First-principles data

HSE03 run on Cu₂SnS₃ (Imm2), at 12 GPa (remark: without LO-TO splitting) finished: highest-frequency Γ mode without LO–TO splitting = 421 cm^-1
MACE-MPA-0 (machine-learned potential) run on ordered Ga₀.₇₅Al₀.₂₅P (Cm) finished: wavenumber of the lowest-lying optical phonon at the Brillouin zone centre (negative if imaginary) = 77.99 cm^-1
HISS run on Mg₃Zn₃S₂Te₄ (P1) finished: bulk modulus B_0 = 51 GPa
PET-OMAD-S (machine-learned potential) run on Cd₃SnSe₄ (Pm-3m) finished: formation energy per atom = -0.5 eV/atom
LDA+U run on SrAg₂O₂ (I4₁/amd) finished: wavenumber of the lowest-lying optical phonon at the Brillouin zone centre (negative if imaginary) = 23.22 cm^-1, average high-frequency dielectric constant = 6.461, n_∞ (orientational average) = 2.542
DFT (r2SCAN) run on Y₄Sn₂N (I4/mmm), on the lattice of Y4Ge2N finished: ab-plane electron-phonon resistivity at 300 K = 87.22 μΩ-cm, phonon-limited resistivity along the c axis at 300 K = 73.92 μΩ-cm, λ_e-ph = 0.485, electron mean free path at 300 K = 3.183 nm
DFT (PBEsol) run on Nb5Ru (P4/mmm) finished: formation energy per atom = -0.1 eV/atom
DFT (PBEsol) run on LiRhF₄ (Cmmm), +2.4% uniaxial strain along [010], other dimensions held finished: wavenumber of the lowest-lying optical phonon at the Brillouin zone centre (negative if imaginary) = 62.44 cm^-1
DFT (LDA) run on ordered Sn₀.₂₅Ge₀.₁₂₅Si₀.₆₂₅ (Cmm2) finished: wavenumber of the lowest-lying optical phonon at the Brillouin zone centre (negative if imaginary) = 68.85 cm^-1
SevenNet-0 (machine-learned potential) run on Ti₅VCN₅ (P3m1) (remark: without LO-TO splitting) finished: highest-frequency Γ mode without LO–TO splitting = 615 cm^-1
DFT (r2SCAN) run on infinite-layer SrCuO₂ (P4/mmm), +4.5% shear strain between [110] and [001] finished: mean density of states in a window of roughly ±0.2 eV centred on E_F = 0.173 states/eV per atom, mean magnitude of the group velocity on the Fermi surface = 6.939 10⁵ m/s, strain energy = 4.585 meV per atom, stress in shear = 2.486 GPa
r²SCAN+rVV10+SOC run on 3R-MoTe₂ finished: relative energy vs. the 2H polytype = 3.79 meV per atom
r²SCAN+rVV10 run on WS₂ (P6₃mc) finished: wavenumber of the lowest-lying optical phonon at the Brillouin zone centre (negative if imaginary) = 27.70 cm^-1
DFT (PBEsol) run on LiCuInAlTe2S2 (P1) finished: effective mass of electrons = 0.18 m_0
DFT (PBEsol) run on GeSi6C7 (R3m) finished: formation energy per atom = -0.2 eV/atom
r²SCAN-L run on K₂TeBr₄I₂ (I4/m) (remark: doubtful: it includes the strain energy of another functional's geometry) finished: formation energy per atom = -1.1 eV/atom
TM run on Ti₂Ta₄CN₅ (P3m1) finished: mean density of states in a window of roughly ±0.4 eV centred on E_F = 0.414 states/eV per atom, spin polarization near the Fermi level = 4.37 %, maximum spin magnetic moment on a single atom = 0.560 Bohr magnetons
DFT (LDA) run on Co₄Al₅Si₃ (P-43m) finished: formation energy per atom = -0.5 eV/atom
optB88-vdW run on ZrNbRu₂ (Fm-3m) finished: cell volume per atom = 17 Å³ per atom
DFT (PBEsol) run on AgMg₂GaSe₄ (I-42m) finished: bulk modulus B_0 = 53 GPa
DFT (r2SCAN) run on Li3Ag (Cmmm) finished: cell volume per atom = 17 Å³ per atom
hybrid DFT (HSE06) run on WTiN (P2/m) finished: mean density of states in a window of roughly ±0.2 eV centred on E_F = 0.395 states/eV per atom
DFT (PBEsol) run on Ga₂AlAs₃ (I-4m2), at 0.5 GPa (remark: without LO-TO splitting) finished: highest-frequency Γ mode without LO–TO splitting = 376 cm^-1
DFT (PBEsol) run on ScGaCu₂O₄ (P-3m1), 1 + 1 superlattice finished: formation energy per atom = -1.9 eV/atom